OH-terminated α-cristobalite SiO2(101) with 4.9 single Si-OH groups per nm², band of the bend of CH bonded to two C and Zr (mixed with the C-C stretch of CH bonded to two C and Zr; the highest in wavenumber of 6 such; 2 modes per cell) at the reacting site after the step O-SiMe3* + ZrCp(NMe2)3 → O-Zr(C5H5)(NMe2)2* + SiMe3(NMe2) (earlier: SiMe3(NMe2) binds at O-H and loses NMe2 as HNMe2), slab model with a cell area of 1.6 nm² by rev-vdW-DF2 (remark: not checked against measurements; the product may have lower forms) => out-of-plane IR intensity per cell 3.2 km/mol
adsorbate-free NiO(100), etch step SF6(g) → 2 F (each on 1 Ni) + SF4 (on 1 Ni), where the SF4 is held only through its F, with no bond from its S to the surface (SF6 breaking its S-F bond), in-plane supercell area: 1.38 nm2 by HSE06-D3(BJ)//r2SCAN+rVV10 (remark: not checked against measurements; a barrierless path may exist; a spin crossing wasn't calculated; a structure isn't fully relaxed; its electronic state is in doubt; no Hubbard U) => E(TS) − E(adsorbed state) 1.54 eV, saddle-point energy relative to the separated reactants 1.26 eV, reverse activation energy 0.23 eV, overall barrier height, max(E_j − E_i) for state j after state i 1.54 eV
zincite (zinc oxide), (S_O + N_O) complex, charge +2, C1 symmetry, atom: the defect's S, with 1 N and 3 Zn as neighbours by r²SCAN => highest single-atom vibrational wavenumber with all other atoms frozen 423 cm-1, second-highest vibrational wavenumber from the single-atom partial Hessian (all other atoms frozen) 314 cm-1, Einstein wavenumber along the softest principal axis (all other atoms fixed) 243 cm-1
a bilayer of HfSSe (Se-Hf-S from the bottom) on SnS2 in AbC BcA stacking, sites lettered from the bottom, anions in capitals, strained to a common lattice by HSE06-D3(BJ) on r2SCAN+rVV10 geometries (remark: not checked against measurements; sensitive to the layer spacing, which this method didn't relax) => stacking energy relative to AbC AbC 20.58 meV per unit cell
Si on C's site near the interface of nitrided SiO2 on the polar faces of 4H-SiC, 0.7 Å into the 4H-SiC from interface 1, the Si face, (0001), of 4H-SiC against nitrided SiO2, at a site bonded to 4 Si, Fermi level at the VBM of 4H-SiC, against Si and graphite by r²SCAN (remark: one site in one model; includes a wider rearrangement of the stack; not checked against measurements) => defect formation energy in charge state +2 2.43 eV, defect formation energy in charge state +1 2.02 eV, defect formation energy in charge state 0 3.02 eV
IGZO (InGaZnO4) (P2/m), (V_Zn + W_In) complex, Ga and Zn ordered in rows, charge 0, spin 1/2, on the In site with 6 O at a mean 2.19 Å, about C1 symmetry, nucleus: O with 1 Ga at 1.92 Å, 2 In at 2.16 to 2.19 Å and 1 W at 2.60 Å, 2.6 Å from the atom with the most spin by r2SCAN on HSE06 geometries (remark: sensitive to the k-mesh) => ¹⁷O quadrupole coupling constant -1.66 MHz, net unpaired spin inside the atomic Voronoi polyhedron 0.011 electrons
bare WC(0001), ending in W, ordered monolayer of the thiol C8H18S (R-SH → RS* + ½ H2, R = octyl), 2-molecule cell, 3.9 molecules/nm² by rev-vdW-DF2 (remark: not checked against measurements) => reaction energy per molecule relative to the uncoated surface and gas-phase molecules (negative = favorable) -3.20 eV, area-normalised energy of reaction between the uncoated substrate and the vapour (negative when exothermic) -12.5 eV/nm², bare-substrate work function 5.13 eV
beta-Ga2O3 (C2/m), Mo on Ga's site, charge 0, spin 3/2, on the Ga site with 6 O at a mean 2.00 Å, about Cs symmetry, nucleus: Ga with 4 O at 1.83 to 1.87 Å, 3.43 Å from the atom with the most spin, mean of 2 alike by PBEsol on HSE06 geometries => ⁶⁹Ga nuclear quadrupole coupling eQV_zz/h 14.9 MHz, net unpaired spin inside the atomic Voronoi polyhedron 0.004 electrons
SrTiO3 (amorphous), reaction Sr-O + H2 → Sr-H + H-O of one molecule with one Sr-O bond, minimum over the sampled bonds of this type by r2SCAN+rVV10 (remark: barely checked against measurements; a learned potential made the glass; probably about 0.2 eV too low, to judge by coupled cluster on molecules; the search is unsure in glasses with a metal; reducing the cations instead may be far more favourable; the attacked bond doesn't fully break) => E_TS (vs. free gas + empty glass) 0.27 eV
β-silicon nitride (P63/m), Tc_Si defect, charge +1, spin 1, about Cs symmetry, nucleus: Si with 4 N at 1.71 to 1.75 Å, 3.13 Å from the atom with the most spin by HSE06 (remark: the isotropic part lacks core polarization) => ²⁹Si A-tensor principal component of least magnitude -5.50 MHz, ²⁹Si principal hyperfine coupling constant (intermediate in magnitude) -5.61 MHz, ²⁹Si HF tensor principal value A_ii (largest in magnitude) -8.89 MHz
slab model of the monoclinic ZrO2 (-111) surface (P21/c, free-standing, 6 cation layers), 2×1 cell, bare, 2 La_Zr + 1 V_O per 89 Å² cell, dopants in the second cation layer by one-shot HSE06 on r2SCAN+rVV10 orbitals and geometries (remark: not checked against measurements) => energy to incorporate lanthanum from hexagonal La2O3 while expelling monoclinic ZrO2 0.744 eV per La
monoclinic HfO2 (P21/c), Lu on Hf's site next to interstitial Cu, charge +1, spin 1/2, about C1 symmetry, nucleus: Hf with 7 O at 2.05 to 2.20 Å and 1 Cu at 2.55 Å, 2.55 Å from the atom with the most spin by HSE06 (remark: hardly checked against measurements for such a metal; the isotropic part lacks core polarization) => isotropic hyperfine coupling constant of ¹⁷⁷Hf -5.50 MHz, ¹⁷⁷Hf dipolar HFC A_dip (A∥ = A_iso + 2A_dip) -0.30 MHz
gas-phase dissociation of the weakly bound complex HfCl2(NH3)⁻ into HfCl(NH3) and Cl⁻ by ωB97M-V//ωB97X-D3(BJ) (remark: not checked against measurements) => dissociation energy D_0 2.06 eV
SnF4(001) surface, reaction Sn* + 4 F* + 3 H2(g) → Sn vacancy + SnH3F(g) + 3 HF(g) at a top Sn atom (originally bonded to 6 F), in-plane supercell area: 1.65 nm2 by HSE06-D3(BJ)//r2SCAN+rVV10 (remark: r2SCAN+rVV10 missed its lab check on which materials etch) => overall ΔE per removed atom 4.56 eV
zinc-blende gallium phosphide, Pt_Ga defect, charge +1, spin 1, about Cs symmetry, nucleus: P with 4 Ga at 2.35 to 2.36 Å, 5.96 Å from the atom with the most spin, mean of 2 alike by DD-PBE0 on HSE06 geometries (remark: the ground state is unsure) => net unpaired spin inside the atomic Voronoi polyhedron 0.037 electrons
gaseous ZrH(vinyl)3, name: hydridotrivinylzirconium by binary-encounter-Bethe (BEB) theory on G0W0 levels//ωB97X-D3(BJ) (remark: not checked against measurements) => total ionisation cross section σ_ion for 70 eV electrons 22.0 Å², total ionisation cross section σ_ion for 100 eV electrons 21.0 Å², total ionisation cross section σ_ion for 200 eV electrons 16.3 Å², total ionisation cross section σ_ion for 500 eV electrons 9.41 Å², total ionisation cross section σ_ion for 1000 eV electrons 5.67 Å²
In-Ga-O in the amorphous phase (In:Ga at. ratio 1:1), O atom (neighbours Ga at 1.84 Å (which has 4 O), In at 2.08 Å (5 O), In at 2.14 Å (5 O); 3.66 Å from the defect) at an O vacancy (charge +2; the missing O was bonded to 1 In and 2 Ga; nearest metals Ga at 1.7 Å, Ga at 1.8 Å, In at 2.1 Å, Ga at 2.9 Å and Ga at 3.2 Å) by r2SCAN with half a core hole (remark: such values missed their lab check; a learned potential made the glass; includes a lasting rearrangement of the glass) => O K-edge XAS onset shift vs. the same atom in the defect-free structure 0.59 eV, centre-of-gravity shift of the O K-edge absorption spectrum with respect to the same atom in the defect-free cell -0.12 eV
gaseous GaMe(dmae), name: (2-dimethylaminoethoxo)(methyl)gallium by binary-encounter-Bethe (BEB) theory on G0W0 levels//ωB97X-D3(BJ) (remark: not checked against measurements) => Maxwellian electron-impact ionization rate coefficient at T_e = 2 eV 1.1e-15 m³/s, Maxwellian electron-impact ionization rate coefficient at T_e = 3 eV 6.2e-15 m³/s, Maxwellian electron-impact ionization rate coefficient at T_e = 5 eV 3.3e-14 m³/s, Maxwellian electron-impact ionization rate coefficient at T_e = 10 eV 1.6e-13 m³/s
In-Zn-O in the amorphous phase (In:Zn at. ratio 1:5), Zn atom (bonded to 4 O; to 5 O without the defect; 3.88 Å from the defect) at interstitial H (charge -1; as a hydroxyl; nearest metals Zn at 2.3 Å, Zn at 2.3 Å, Zn at 2.6 Å, In at 2.6 Å and In at 2.6 Å) by HSE06 on r2SCAN geometries (remark: such values missed their lab check; a learned potential made the glass; metals trap two of the electrons, and in HSE06 such forms are almost never as stable as charge +1) => zinc-67 quadrupolar coupling C_Q -21.8 MHz
the third transition state in the aqueous cleavage of the Hf-O bond of Hf(OH)3-OHf(OH)3 (a cluster model of HfO2) by F⁻, 2 further explicit waters, etchant at 1 mol/L, a path on which the metal first binds the new group; at this point: Hf-O breaks and H transfer by ωB97M-V/SMD//B3LYP-D4 => Hf-O WBO (bond to leaving group) 0.07, intrinsic atomic orbital (IAO) charge on the Hf center 1.76 e, leaving O atom charge (IAO) -0.88 e
gamma-InSe (R3m), interstitial Mn by r2SCAN+rVV10 => Bader charge on Mn for defect charge state q = +2 1.22 e, Bader charge on Mn for defect charge state q = +1 1.13 e, Bader charge on Mn for defect charge state q = 0 1.11 e
monoclinic zirconia (P21/c), Cr_Zr defect, charge -2, spin 2, about C1 symmetry, nucleus: O with 3 Zr at 2.06 to 2.15 Å, 3.32 Å from the atom with the most spin by HSE06 => net p-electron spin within the atom's projector augmented-wave sphere 0.005 electrons
a-In–Ga–Zn–O with cation ratio In:Ga:Zn = 2:1:2, Ga atom (neighbours O at 1.86, 1.88, 1.90, 1.98 and 2.33 Å; nearest metal Zn at 2.85 Å), sample 5, generated by quenching, no defect introduced by r²SCAN (remark: not checked against measurements; a learned potential made the glass) => initial-state Ga 1s core-level binding energy shift relative to the Ga average in the defect-free film -0.11 eV
borophosphosilicate glass with three B and two P to 14 Si (modelled as Si28B6P4O75), reaction P-O + H2S → P-SH + H-O of one molecule with one P-O bond, at one 1.58 Å bond picked for a low transition state, with the attacked P bonded to 4 O, and the leaving O to 1 P and 1 Si at an angle of 131° to the bond, at the transition state by r2SCAN+rVV10 (remark: the glass is a bond-switching model; other bonds change too; the highest of 2 saddles; a higher saddle may lie on the way) => attacked-P Bader charge 3.33 e, AIM charge on the departing oxygen atom -1.52 e, Bader charge q of the S from the incoming molecule -0.36 e, Bader charge on the transferred H atom 0.69 e
0.5 ML O(3-fold hollow)/Mo(110)-(2×1), surface Mo atom (bonded to 2 O and 10 Mo, and to Co of the adsorbate; 1.0 Å below the adsorbate-free surface's top heavy atom) beside reacted dicobalt hexacarbonyl tert-butylacetylene (rearranged), surface coverage 0.55 nm⁻² by PBEsol ΔSCF on r2SCAN+rVV10 geometries (remark: its lab check passed, but had no case like this; other products may be lower) => BE(Mo 3d5/2) relative to the Fermi edge with single-line experimental calibration 228.22 eV, Mo 3d5/2 relative binding energy (substrate line set to zero) 0.33 eV
first transition state in the aqueous oxidation of the Si-Ge bond of SiH(GeH3)(OH)-GeH3 (a cluster model of SiGe) by H2O2 with NH3, 3 further explicit waters, etchant at 1 mol/L, its parts already together, multistep oxidation; at this point: Si-O forms and H transfer by ωB97M-V/SMD//B3LYP-D4 => Si-Ge WBO (bond to leaving group) 0.95, intrinsic atomic orbital (IAO) charge on the Si center 0.78 e, leaving Ge atom charge (IAO) 0.18 e, Wiberg bond index (WBI) for the incipient Si–O bond 0.11
zirconium disilicide (ZrSi2) (Cmcm), freestanding NW (wire axis ∥ [001], D = 0.42 nm), 3-atom ZrSi2 repeat unit by PBEsol on rescaled r2SCAN geometries (remark: another spin state competes) => largest local magnetic moment on any atom 0.70 Bohr magnetons, minimum atomic magnetic moment m_min (negative when opposite to the largest moment) 0.00 Bohr magnetons, net total of the atom-resolved magnetic moments (3-atom cell) 0.71 Bohr magnetons
bare TiC(100), ordered monolayer of the thiol C4H10S (R-SH → RS* + ½ H2, R = butyl) by rev-vdW-DF2 (remark: this kind of calculation missed its lab check) => most favourable monolayer density in terms of energy per molecule (of 3.57, 4.29 and 5.36) 3.57 molecules/nm²
adsorbate-free Si(001)-(2x1), band of the wag of SnH2 bonded to Ge (one mode per cell) at the reacting site after the step SnH4(g) → SnH3* + H* (at neighbouring atoms of two dimers in one row (bare Si and bare Ge)), slab model with a cell area of 2.4 nm² by rev-vdW-DF2 (remark: the product may have lower forms) => ν̃_harm 419 cm-1
AlP (space group F-43m) doped with Si to 1.5×10²¹ cm⁻³ (6.25% substitution of Al), regularly spaced neutral dopants, constrained to the pristine r2SCAN cell, no SO coupling by r²SCAN (remark: not checked against measurements) => no. of mobile electrons per dopant atom 1
4H-silicon carbide, (Ti_Si + F_C) complex, 4H polytype, charge 0, spin 1/2, on the hexagonal site of Si and the quasi-cubic site of C, about Cs symmetry, nucleus: Ti with 3 C at 1.99 to 2.08 Å and 1 F at 2.02 Å, part of the defect and with the most spin by PBEsol on HSE06 geometries (remark: not checked against measurements) => nuclear quadrupole coupling constant C_Q of ⁴⁷Ti 24.4 MHz
wurtzite aluminum nitride, (Si_Al + B_Al) complex, charge 0, spin 1/2, about C1 symmetry, nucleus: Al with 4 N at 1.89 to 1.94 Å, 3.09 Å from the atom with the most spin by DD-PBE0 on HSE06 geometries => ²⁷Al nuclear quadrupole coupling constant (NQCC) -2.56 MHz, net unpaired spin inside the atomic Voronoi polyhedron 0.017 electrons